PuPd$_2$ (#227) was studied in PBEsol, where its formation energy equals -0.65 eV/atom.
Sc$_2$PdAg (#225) was studied in AM05, where its volume equals 18.3 Å³/atom.
Within SOGGA, NbIr$_5$Ga$_4$ (#123) is found to have a density of states within about 0.2 eV of the Fermi level of 0.284 states/eV per atom.
A neutral Sc-on-Y antisite in Y3Sc2Al3O12 (Ia-3d) (80-atom cell) was studied in HSE06, where its mean outward shift of the defect site's first shell of neighbours equals -0.064 Å and its largest shift of a host atom equals 0.105 Å.
Cd at the Sn position ($\mathrm{Cd_{Sn}}$) in Sc$_6$PtSn$_2$ (#157) (1 in 12) was studied in r2SCAN, where its lattice constant a equals 8.031 Å, its lattice constant c equals 3.637 Å, its mean distance from the doped site to its 9 nearest neighbours equals 3.091 Å and its change in volume per atom equals 0.038 %.
Within SevenNet-l3i5 (machine-learned potential), a (010)-oriented surface of Ti$_2$N$_2$O (#36) (9.0 Å film) is found to have a surface energy of 1.09 J/m2.
Within HSE03, a (11$\bar{2}$0)-oriented surface of Y$_4$CuZn$_2$Ga (#166) (7.4 Å film) is found to have a calculated band gap of 0.00 eV.
Within PBEsol+DMFT, Cr$_2$Co$_3$Ni$_3$S$_8$ (#22) is found to have a largest lasting moment of a d shell in the paramagnet of 0.970 μB, a largest instantaneous moment of a d shell of 1.960 μB and a mass enhancement of the quasiparticles of 1.956.
Within r2SCAN+D3(BJ), a (11$\bar{2}$0)-oriented surface of Mg$_2$PbS$_3$ (#164) (3.8 Å film) is found to have a calculated smallest direct gap of 3.105 eV.
The (100) surface of Pt5Cu4 (I4/mmm) (16.1 Å film) was studied in r2SCAN, where its density of states within about 0.2 eV of the Fermi level equals 0.853 states/eV per atom.
The (100) surface of CdZn3S4 (Pmn21) (9.6 Å film) was studied in LDA, where its ionization potential equals 6.31 eV.
Sc at the Ni position ($\mathrm{Sc_{Ni}}$) in Ni$_2$In$_3$ (#164) (5.56% Sc) was studied in BEEF-vdW, where its density of states within about 0.4 eV of the Fermi level equals 0.369 states/eV per atom.
A (010)-oriented surface of Co$_2$Pt$_6$Ni (#69) (11.2 Å film) was studied in r2SCAN+rVV10, where its work function equals 5.43 eV.
A (001)-oriented surface of ScAu$_3$ (#59) (14.9 Å film) was studied in LDA, where its calculated band gap equals 0.00 eV.
Within r2SCAN, a (101)-oriented surface of Mg$_4$AgGa$_5$ (#123) (11.9 Å film) is found to have a density of states within about 0.2 eV of the Fermi level of 0.301 states/eV per atom.
The (001) surface of Sc2InN3 (Cmcm) (4.5 Å film) was studied in HSE06, where its calculated smallest direct gap equals 2.507 eV.
Within r2SCAN+rVV10, a (010)-oriented surface of TaNiGe (#62) (5.6 Å film) is found to have a work function of 4.83 eV.
Al substituting for Mg (site 3 of 3) in Mg3Cd3S5Se (Pm) (1 in 6) was studied in LDA (remark: doubtful: it includes the strain energy of another functional's geometry), where its substitution energy equals 1.97 eV.
Co$_7$Ag$_5$Cu$_2$ (#156) was studied in HSE06, where its density of states within about 0.4 eV of the Fermi level equals 0.249 states/eV per atom, its spin polarisation near the Fermi level equals -9.47 % and its largest spin moment on one atom equals 2.303 μB.
Within HSE06, a (10$\bar{1}$0)-oriented surface of Hf$_6$GaSb$_2$ (#189) (19.4 Å film) is found to have a density of states within about 0.2 eV of the Fermi level of 0.476 states/eV per atom.
A neutral As-on-P antisite (site 3 of 5) in InGa7P5As3 (Pm) (32-atom cell, from the pure elements) was studied in SevenNet-0+D3(BJ) (machine-learned potential), where its formation energy equals 0.13 eV.
Within HSE06, vanadium at the Ti position in Ti$_3$Zn$_3$N (#227) (1 in 12) is found to have a substitution energy of 0.55 eV.
Ta6PdRhPt4 (I4/mmm) was studied in optB86b-vdW, where its density of states within about 0.4 eV of the Fermi level equals 0.642 states/eV per atom.
Within r2SCAN+D4, RbZnP (#194) is found to have a hole mass (harmonic mean over directions) of 0.218 m_e.